r2SCAN gives As1 Au1 N2 Ti4 (#187) a volume of 13.1 Å³/atom.